First-principles data

- Sc3Rh4Zn [R-3m], (11-20) surface: the study of adsorption in HSE06 (starting from r²SCAN's structures) adsorption energy of O by HSE06 -1.588 eV
- tetragonal BaSiP2 [I-42d, #122]: the study of doping limits (r²SCAN+rVV10, against HSE06's band edges) p-type doping limit above the valence-band top -0.52 eV, n-type doping limit below the conduction-band bottom -0.11 eV
- rhombohedral InNaO2 [R-3m, #166]: DFT-r2SCAN depth of the self-trapped hole's level 1.26 eV, hole self-trapping energy 0.39 eV
- CaCu3Mn2Ru2O12 [C2/m]: DFT-r2SCAN volume 9.8 Å³ per atom
- tetragonal Ir5Fe11 [P4/mmm, #123], (112) surface plane: DFT-r2SCAN surface energy 2.70 J/m²
- LaMgPd2Al [P4/nmm]: DFT-r2SCAN density 6.45 g/cm³, energy above competing phases 18 meV/atom, cohesive energy 4.26 eV/atom, states at Fermi level 0.59 per eV per atom
- orthorhombic V5Nb3 [Cmmm, #65]: DFT-r2SCAN volume 15.2 Å³ per atom
- RbHoCdSe3 [Cmcm]: r²SCAN+rVV10 volume 29.1 Å³ per atom
- rhombohedral Ta11CaN12 [R32, #155], (10-10) surface plane: DFT-r2SCAN work function 4.20 eV
- orthorhombic ScK3Sb2 [Ibam, #72], (010) surface plane: r²SCAN+rVV10 surface energy 0.24 J/m²
- monoclinic Sn7ZrBa16O32 [C2/m, #12]: r²SCANh formation energy -2.71 eV per atom
- orthorhombic Al3Hf2 [Fdd2, #43]: DFT-r2SCAN volume 17.9 Å³ per atom
- tetragonal La2O2Te [I4/mmm, #139], non-spin-polarized: DFT-r2SCAN density 6.47 g/cm³, cohesive energy 6.46 eV/atom
- monoclinic Si4Te3Se [P2/c, #13]: DFT-HSE06 computed band gap 0.00 eV
- orthorhombic ScK5O4 [Pmmn, #59]: r²SCAN+rVV10 bulk modulus 41 GPa
- tetragonal Cu2ThGe2 [I4/mmm, #139], (103) surface plane: DFT-r2SCAN adsorption energy of H2O by r2SCAN -0.82 eV, adsorption energy of NH3 by r2SCAN -1.05 eV, adsorption energy of H2O less that of NH3 by r2SCAN 0.229 eV